{"compound": "(11-20)-oriented PdAu3Sn6 surface", "space_group": "P3m1, No. 156", "system": "4.5 Å thick film", "method": "DFT-HSE06", "E_vac − EF [eV]": 4.46}
{"compound": "Ti2Al", "space_group": "Pnma", "system": "(010) surface, 9.0 Å film", "method": "DFT-r2SCAN", "E_vac − EF [eV]": 4.41}
{"compound": "InSn2", "system": "(001) thin film, ~7 Å thick, outermost Sn replaced by Pb", "method": "vdW-DF3-opt1", "E_vac − EF [eV]": 3.77}
{"compound": "ScZrPtPd", "system": "(110) thin film, ~9 Å thick, outermost Pd replaced by Cu", "method": "DFT-PBEsol", "E_vac − EF [eV]": 3.57}
{"compound": "RuTlOCl4", "system": "V_Cl (q = 0) center in a sheet, 28-atom simulation cell", "method": "DFT-HSE06", "remark": "doubtful", "E_vac − EF [eV]": 7.08}
{"compound": "Hf3Ti2In3", "space_group": "P63/mcm", "system": "(11-20) surface, 8.2 Å film", "method": "MS1", "E_vac − EF [eV]": 4.43}
{"compound": "Ti3In3Al2", "space_group": "P-62m", "system": "(10-10) surface, 12.8 Å film", "method": "DFT-PBEsol", "E_vac − EF [eV]": 3.94}
{"compound": "Ti2Sn3S6Se4", "space_group": "C2/m, No. 12", "system": "free-standing 2D crystal, 2-layer-thick film", "method": "r2SCAN+D3(BJ)", "E_vac − EF [eV]": 6.07}
{"compound": "(001)-oriented NpSi surface", "space_group": "Cmcm, No. 63", "system": "17.0 Å thick film", "method": "DFT-r2SCAN", "E_vac − EF [eV]": 4.12}
{"compound": "(110)-oriented SrLaCoH6 surface", "space_group": "F-43m, No. 216", "system": "7.7 Å thick film", "method": "PBEsol+SOC", "E_vac − EF [eV]": 2.85}
{"compound": "(100)-oriented Fe3Ni2 surface", "space_group": "Pmna, No. 53", "system": "4.0 Å thick film", "method": "PBEsol+SOC", "E_vac − EF [eV]": 4.86}
{"compound": "NiTeS", "system": "free-standing 2D crystal", "method": "DFT (LDA)", "remark": "doubtful", "E_vac − EF [eV]": 4.55}
{"compound": "(100)-oriented LaNiSiN surface", "space_group": "P4/nmm, No. 129", "system": "5.7 Å thick film", "method": "DFT (LDA)", "E_vac − EF [eV]": 3.23}
{"compound": "Ti4NbN4", "space_group": "I4/m", "system": "(100) surface, 13.3 Å film", "method": "DFT-HSE06", "E_vac − EF [eV]": 2.76}
{"compound": "(100)-oriented TaNbPd surface", "space_group": "P4/nmm, No. 129", "system": "4.9 Å thick film", "method": "DFT-HSE06", "E_vac − EF [eV]": 3.87}
{"compound": "(110)-oriented RhPtPd2Ga2 surface", "space_group": "Pmc21, No. 26", "system": "3.6 Å thick film", "method": "DFT-r2SCAN", "E_vac − EF [eV]": 4.84}
{"compound": "(110)-oriented La2IrPd surface", "space_group": "Fm-3m, No. 225", "system": "7.6 Å thick film", "method": "DFT-HSE06", "E_vac − EF [eV]": 2.93}
{"compound": "(101)-oriented IrCoGe4 surface", "space_group": "P4/mmm, No. 123", "system": "13.3 Å thick film", "method": "DFT-r2SCAN", "E_vac − EF [eV]": 4.80}
{"compound": "(11-20)-oriented SrPtZn surface", "space_group": "P-6m2, No. 187", "system": "8.6 Å thick film", "method": "DFT-r2SCAN", "E_vac − EF [eV]": 3.12}
{"compound": "HfIn2", "system": "(001) thin film, ~13 Å thick, outermost In replaced by Ga", "method": "DFT-HSE06", "E_vac − EF [eV]": 3.86}
{"compound": "(110)-oriented ZnSn4 surface", "space_group": "Ccce, No. 68", "system": "11.3 Å thick film", "method": "WC", "E_vac − EF [eV]": 4.08}
{"compound": "(101)-oriented Ir5Pt surface", "space_group": "P4/mmm, No. 123", "system": "10.6 Å thick film", "method": "DFT-HSE06", "E_vac − EF [eV]": 5.11}
{"compound": "(100)-oriented Ni3Al2 surface", "space_group": "Fdd2, No. 43", "system": "4.2 Å thick film", "method": "DFT-r2SCAN", "E_vac − EF [eV]": 4.75}
{"compound": "ScIBr", "space_group": "P21/m", "system": "sheet, 3 layers", "method": "rVV10", "E_vac − EF [eV]": 3.51}
{"compound": "(010)-oriented Sc2CuGe2 surface", "space_group": "C2/m, No. 12", "system": "6.0 Å thick film", "method": "DFT-PBEsol", "E_vac − EF [eV]": 3.99}
{"compound": "(110)-oriented NbRuCu surface", "space_group": "I4mm, No. 107", "system": "4.6 Å thick film", "method": "DFT-PBEsol", "E_vac − EF [eV]": 4.73}
{"compound": "Y2PtTe", "system": "(11-20) thin film, approximately 12 Å thick, indexed in the ordered unit cell, with Ni on the outermost Pt sites", "method": "DFT-r2SCAN", "E_vac − EF [eV]": 3.27}
{"compound": "(100)-oriented K2CuNbSe4 surface", "space_group": "Fddd, No. 70", "system": "7.1 Å thick film", "method": "BEEF-vdW", "remark": "doubtful: a missing or small moment may come from starting with too little spin, or none", "E_vac − EF [eV]": 4.12}
{"compound": "(10-10)-oriented Sc4AgIn2Ga surface", "space_group": "R-3m, No. 166", "system": "5.6 Å thick film", "method": "DFT-HSE06", "E_vac − EF [eV]": 3.66}
{"compound": "(101)-oriented Pt4AgCu5 surface", "space_group": "P4/mmm, No. 123", "system": "10.8 Å thick film", "method": "DFT-PBEsol", "E_vac − EF [eV]": 5.04}
{"compound": "Ir2MnTe6", "system": "(010) thin film, ~8 Å thick, indexed on the ordered crystal's axes", "method": "BEEF-vdW", "E_vac − EF [eV]": 4.93}
{"compound": "(100)-oriented W2Pt4Ni3 surface", "space_group": "C2/m, No. 12", "system": "8.1 Å thick film", "method": "WC", "E_vac − EF [eV]": 4.02}